Computed values

Se + Ir system (two neutral atoms in free space), head-on impact, CM-frame energies, lowest electronic state obtained by scalar-relativistic Hartree-Fock (remark: not checked against measurements) → r_min at 300 eV 0.924 Å, r_min at 1000 eV 0.683 Å, r_min at 3000 eV 0.505 Å
an isolated pair of neutral Ag and Tl atoms, lowest electronic state found, head-on collision, by centre-of-mass energy by scalar-relativistic LDA (remark: not checked against measurements; lacks spin-orbit coupling, which matters here) → r_min at 1 eV 2.017 Å, r_min at 3 eV 1.927 Å, r_min at 10 eV 1.754 Å, r_min at 30 eV 1.540 Å, r_min at 100 eV 1.268 Å
an isolated pair of neutral Ti and Zr atoms, lowest electronic state found, head-on collision, by centre-of-mass energy by scalar-relativistic ωB97M-V (remark: not checked against measurements) → r_min at 1000 eV 0.573 Å, r_min at 3000 eV 0.3938 Å
Pd + Lu system (two neutral atoms in free space), head-on impact, CM-frame energies, lowest electronic state obtained by scalar-relativistic PBE0 (remark: not checked against measurements) → r_min at 1 eV 1.800 Å, r_min at 3 eV 1.730 Å, r_min at 10 eV 1.587 Å, r_min at 30 eV 1.400 Å, r_min at 100 eV 1.159 Å, r_min at 300 eV 0.938 Å
Ag + Cs system (two neutral atoms in free space), head-on impact, CM-frame energies, lowest electronic state obtained by scalar-relativistic ωB97M-V (remark: not checked against measurements) → r_min at 1000 eV 0.730 Å, r_min at 3000 eV 0.527 Å
Be + Se system (two neutral atoms in free space), head-on impact, CM-frame energies, lowest electronic state obtained by scalar-relativistic MP2 (remark: not checked against measurements) → r_min at 1000 eV 0.3188 Å, r_min at 3000 eV 0.1902 Å
system of two uncharged Ba atoms in free space, head-on impact, CM-frame energies, lowest electronic state obtained by scalar-relativistic MP2 (remark: not checked against measurements) → r_min at 3 eV 2.522 Å, r_min at 10 eV 2.115 Å, r_min at 30 eV 1.771 Å, r_min at 100 eV 1.395 Å, r_min at 300 eV 1.052 Å
Sc + Re system (two neutral atoms in free space), head-on impact, CM-frame energies, lowest electronic state obtained by scalar-relativistic MP2 (remark: not checked against measurements; lacks spin-orbit coupling, which matters here; less sure, as one determinant describes the pair poorly; far from CCSD(T), as second order isn't enough) → r_min at 1 eV 1.608 Å
an isolated pair of neutral Xe and Ir atoms, lowest electronic state found, head-on collision, by centre-of-mass energy by scalar-relativistic CCSD(T) (remark: not checked against measurements; lacks spin-orbit coupling, which matters here) → r_min at 1 eV 2.208 Å, r_min at 3 eV 2.031 Å, r_min at 10 eV 1.804 Å, r_min at 30 eV 1.558 Å, r_min at 100 eV 1.280 Å
N + Xe system (two neutral atoms in free space), head-on impact, CM-frame energies, lowest electronic state obtained by scalar-relativistic CCSD(T) (remark: not checked against measurements) → r_min at 1000 eV 0.4606 Å, r_min at 3000 eV 0.2941 Å
O + Kr system (two neutral atoms in free space), head-on impact, CM-frame energies, lowest electronic state obtained by scalar-relativistic PBE0 (remark: not checked against measurements) → r_min at 1000 eV 0.4199 Å, r_min at 3000 eV 0.2716 Å
an isolated pair of neutral Y and Nb atoms, lowest electronic state found, head-on collision, by centre-of-mass energy by scalar-relativistic Hartree-Fock (remark: not checked against measurements) → r_min at 3000 eV 0.4664 Å
H + Mg system (two neutral atoms in free space), head-on impact, CM-frame energies, lowest electronic state obtained by scalar-relativistic Hartree-Fock (remark: not checked against measurements) → r_min at 1000 eV 0.0999 Å
an isolated pair of neutral V and Cr atoms, lowest electronic state found, head-on collision, by centre-of-mass energy by scalar-relativistic PBE0 (remark: not checked against measurements) → r_min at 1 eV 1.538 Å, r_min at 3 eV 1.397 Å, r_min at 10 eV 1.240 Å, r_min at 30 eV 1.079 Å, r_min at 100 eV 0.872 Å, r_min at 300 eV 0.687 Å
P + Nb system (two neutral atoms in free space), head-on impact, CM-frame energies, lowest electronic state obtained by scalar-relativistic r²SCAN (remark: not checked against measurements) → r_min at 1 eV 1.686 Å, r_min at 3 eV 1.628 Å, r_min at 10 eV 1.490 Å, r_min at 30 eV 1.281 Å, r_min at 100 eV 1.022 Å, r_min at 300 eV 0.771 Å
Ti + Rb system (two neutral atoms in free space), head-on impact, CM-frame energies, lowest electronic state obtained by scalar-relativistic Hartree-Fock (remark: not checked against measurements) → r_min at 3000 eV 0.3871 Å